First-principles data

When LaMg4Ag [P-62m] is calculated with r2SCAN, the imaginary dielectric function ε2 (interband only) at 0.5 eV is 69, the imaginary dielectric function ε2 (interband only) at 0.75 eV is 55, the imaginary dielectric function ε2 (interband only) at 1 eV is 40, the imaginary dielectric function ε2 (interband only) at 1.25 eV is 30, the imaginary dielectric function ε2 (interband only) at 1.5 eV is 27 and the imaginary dielectric function ε2 (interband only) at 2 eV is 16.
When LaSc₅ [R32] is calculated with r2SCAN, the NN Sc–Sc separation is 3.28 Å and the distance between the nearest lanthanum and scandium atoms is 3.33 Å.
When Mg8In3 [P-1] is calculated with r2SCAN, the atomic volume is 22.7 Å^3/atom.
When Ba3Au2Zn2As4 [P-3m1] is calculated with HSE06, the computed band gap is 0.00 eV.